compound; space group; method; net magnetic moment [μB per atom]
La2CuBi4; P-4m2, No. 115; r2SCAN+rVV10; 0.00
Rh4Ge3As; Pm, No. 6; r²SCAN; 0.00
La2Cu5Ge3; Ibam, No. 72; r²SCAN; 0.00
Co2Ga2Ge; P-3m1, No. 164; r2SCAN+rVV10; 0.00
CdUO4; R-3m; r²SCAN; 0.00
Ti2GeO6; P-31m, No. 162; r²SCAN; 0.00
Ba3Al2Ge3; P-62m; r²SCAN; 0.00
CaCu5-type SrCu5; P6/mmm, No. 191; optB86b-vdW; 0.00
Zr5CrSb2; I4/mcm, No. 140; r²SCAN; 0.00
BaSrTa2O7; Immm, No. 71; HSE06; 0.00
YNiGe3; Cmmm, No. 65; r²SCAN; 0.00
Cs2PdBi2; Cmcm, No. 63; r2SCAN+rVV10; 0.00